Calculated properties

We ran LAK on r²SCAN geometries on an In atom (bonded to 5 O; 3.88 Å from the defect) at interstitial H (charge -1; as H on metal; nearest metals Ga at 1.6 Å, Zn at 1.8 Å, Zn at 2.9 Å, Ga at 3.1 Å and Zn at 3.5 Å) in amorphous-phase InGaZnO4 (remark: such values missed their lab check, which had only other elements; a learned potential made the glass; usually not the lowest form at this charge; includes a lasting rearrangement of the glass) and found that its indium-115 quadrupolar coupling C_Q is 246 MHz.